DFT results

[HISS] O_i near the SiO2/4H-SiC interface, polar (0001) and (000-1) faces, SiO2/4H-SiC interface 1 (Si face, (0001)), 0.3 Å into the 4H-SiC, bonded to 1 C and 1 Si for q = 0, to 2 Si for q = -2 (remark: one site in one model; shallow levels aren't counted; the defect moves or rebonds away from this site; its depth differs with its charge): trap charge state in equilibrium with EF at Ev of 4H-SiC = 0.00 e, equilibrium charge state at EF = EC in 4H-SiC = -2 e
[r²SCAN+rVV10 on rev-vdW-DF2 geometries] bare W2N(001) crystallizing in the tetragonal β-Mo2N type, ordered monolayer of the amine C6H7N (R-NH2 → RNH2*, R = phenyl), surface density 3.64 molecules per nm², 2 in each cell (remark: not checked against measurements; the uncoated surface has a lower, rebuilt form; a ring has leant over, and binds through its carbons): energy of reaction per attached molecule starting from the unfunctionalised substrate and the gas (negative if downhill) = -2.35 eV
[r²SCAN+rVV10] α-cristobalite SiO2(101) with 4.9 single silanols per nm², gain peak (mostly the symmetric O-C stretch of CH bonded to two O) in the infrared difference spectrum (after less before, reacting groups only, field normal to the surface, 20 cm-1 line width) of the step O-Ru(C5H5)* + HCOOH → O-Ru(O2CH)* + CpH (earlier: RuCp2 binds at O-H and loses Cp as CpH), 1.6 nm² cell (remark: not checked against measurements; the product may have lower forms): increase in infrared intensity per cell (equivalent single line of the same height) = 14 km/mol
[DFT (r2SCAN)] ScN (Fm-3m), cleavage fracture on (100) planes, cleaved between atomic layers 2.25 Å apart, each surface terminated by both Sc and N (remark: on a k-mesh that may miss the band edges): theoretical energy gap Eg with the separation across the cleavage plane rigidly increased by 1.4 Å = 0.33 eV, theoretical energy gap Eg with the separation across the cleavage plane rigidly increased by 1.9 Å = 0.33 eV, theoretical energy gap Eg with the separation across the cleavage plane rigidly increased by 2.6 Å = 0.33 eV, theoretical energy gap Eg with the separation across the cleavage plane rigidly increased by 3.6 Å = 0.33 eV
[r²SCAN on HSE06 geometries] zinc blende GaAs (F-43m), Ti_i, charge +2, spin 1, about C3v symmetry, nucleus: Ga with 4 As at 2.38 to 2.56 Å and 1 Ti at 2.66 Å, 2.66 Å from the atom with the most spin, mean of 3 alike: site spin magnetisation (Voronoi-cell integration) = 0.025 electrons
[HISS] N_O defect near the interface between amorphous HfO2 and the amorphous InGaZn4O7 beneath it, 0.2 Å from interface 2 in a-InGaZn4O7, coordinated by 2 Hf and 1 Zn (remark: one site in one model; the glass itself may hold the carrier; the same calculation in HSE06 missed its lab check): ε(+1/0) − E_VBM, a-InGaZn4O7 = 2.89 eV, ε(0/-1) − E_VBM, a-InGaZn4O7 = 3.31 eV
[ωB97X-D3(BJ)] PtH(CH3)(CO)2 + BH3 → PtH2(CO)2 + BH2CH3 TS (ligand exchange, gas phase), singlet pathway: abs(ν_imag) = 155 cm⁻¹, length of the additional Pt-B bond between the two reactants = 2.47 Å, Mayer bond order (MBO) of the additional Pt–B bond linking the reactants = 0.19, Hirshfeld group charge Q of the atoms originating from the first reactant = 0.27 e
[r²SCAN+rVV10] HBr adsorbed on GaN(0001), with three F for every four top Ga atoms, coverage 0.95 per nm², reacted: split into Br (on Ga) and H (on F), 1 Br-H bond opened (remark: the slab has an unscreened polarization field): change in nonlocal dispersion energy on adsorption = -0.24 eV
[r²SCAN+rVV10 on rev-vdW-DF2 geometries] clean platinum (111) surface, ordered monolayer of the alcohol C8H18O (R-OH → RO* + ½ H2, R = octyl), surface density 4.28 molecules per nm², 2 in each cell (remark: not checked against measurements): energy of reaction per attached molecule starting from the unfunctionalised substrate and the gas (negative if downhill) = -0.24 eV, Φ_bare = 5.84 eV
[r²SCAN on HSE06 geometries] zinc blende GaP, Ti_Ga, charge -1, spin 1, about Td symmetry, nucleus: Ti with 4 P at 2.45 Å, part of the defect and with the most spin (remark: not checked against measurements): ⁴⁷Ti QCC = 0.00 MHz
[rev-vdW-DF2] Si(001)-(2×1):H surface (termination intact outside the sites involved), band of the Si-Cl stretch of Cl bonded to Si (one mode per cell) at the reacting site before the step Cl* + H* → HCl(g) (with one atom from each of two neighbouring top atoms that aren't dimerised (SiH-Cl and GeH-H); each site atom also has an outer H), in-plane cell area of 2.4 nm²: band position (harmonic approximation) = 508 cm⁻¹
[rev-vdW-DF2 with HSE06 band edges] ordered Hf0.5Zr0.5O2 (P2_1), Bi_Hf, ordered alloy, chemical potentials referenced to the elemental phases (remark: not checked against measurements): defect formation energy with EF halfway between the VBM and CBM = 7.52 eV, favoured charge state with the Fermi energy at the middle of the band gap = -1 e